DFT results

Q: What does HSE06 give for a neutral calcium-on-zinc antisite in Zn2Cu2Ca3P4 [P-3m1] (44-site supercell, all Δμ = 0 relative to the elemental phases) (remark: doubtful: it includes the strain energy of another functional's geometry)?
A: The formation enthalpy is 0.10 eV.

Task: estimate the TM result for platinum substituting for molybdenum in MoTiSi [Pnma] (1 out of 8) (remark: doubtful: it includes the strain energy of another functional's geometry).
Answer: ΔE_sub -0.08 eV

Q: What does PBEsol+DMFT give for a two-dimensional structure of Ni2PTe2 [P63/mmc] (2L)?
A: The largest screened d-shell local moment in the paramagnetic phase is 0.055 Bohr magnetons, the largest instantaneous d-shell magnetic moment is 1.015 Bohr magnetons and the quasiparticle mass renormalisation is 1.133.

Q: What does r2SCAN+D3(BJ) give for a neutral gallium-site vacancy (site 3 of 8) in Ga8Se3S5 [P1] (32-site supercell, all Δμ = 0 relative to the elemental phases) (remark: doubtful)?
A: The formation enthalpy is 2.77 eV.

Task: estimate the HSE06 result for a (11-20) slab of AlLiRb2F6 [P-3m1] (11.7 Å thick layer).
Answer: mean NN distance 2.009 Å, height difference between the highest and lowest nuclei in the film 11.17 Å and minimum atomic pair distance r_min 1.804 Å

Q: What does r2SCAN+D3(BJ) give for Ir4Sc5Mg [P4/mmm]?
A: The mean density of states in a window of roughly ±0.2 eV centred on E_F is 0.312 states/eV per atom.

Q: What does PET-OMat-S (machine-learned potential) give for Rh substituting for Si in chalcopyrite MgSiP2 [I-42d] (1 in 10)?
A: The ΔE_sub is 1.41 eV.

Q: What does HSE06 give for a neutral copper-on-aluminum antisite (site 1 of 3) in Al4ZnCu3La2 [P-4m2] (30-site supercell, all Δμ = 0 relative to the elemental phases) (remark: doubtful: it includes the strain energy of another functional's geometry)?
A: The formation enthalpy is 1.11 eV.

Task: estimate the HISS result for the (001) surface of Rb2PdH2 [I4/mmm] (6.3 Å film).
Answer: VBM depth below vacuum 2.25 eV

Q: What does HSE06 give for a (100) slab of Zn2CdMg2Te5 [I-4m2] (8.9 Å thick layer)?
A: The mean NN distance is 2.681 Å, the height difference between the highest and lowest nuclei in the film is 7.207 Å and the minimum atomic pair distance r_min is 2.612 Å.

Q: What does mBEEF give for a two-dimensional structure of Pb2SBr2 [Cmcm] (1L)?
A: The VBM depth below vacuum is 5.81 eV.

Q: What does rev-vdW-DF2 give for a two-dimensional structure of LaH2I [P-3m1] (2L)?
A: The VBM depth below vacuum is 6.15 eV.

Task: estimate the vdW-DF2 result for the (11-20) surface of YSeF [P63/mmc] (9.9 Å film).
Answer: VBM depth below vacuum 6.79 eV

Task: estimate the PBEsol result for KMgSbCl6 [P312].
Answer: mean electronic dielectric constant ε_∞ 3.145, isotropically averaged refractive index n(λ → ∞) 1.773 and birefringence Δn (n_e − n_o) -0.168

Task: estimate the OFR2 result for oxygen substituting for nitrogen (site 2 of 2) in Cr4Nb4CN3 [Amm2] (1 out of 6) (remark: doubtful: it includes the strain energy of another functional's geometry).
Answer: ΔE_sub -1.30 eV

Task: estimate the HSE12 result for a two-dimensional structure of CuPdBr6 [C2/m] (1L).
Answer: largest local spin magnetic moment μ_spin 0.621 Bohr magnetons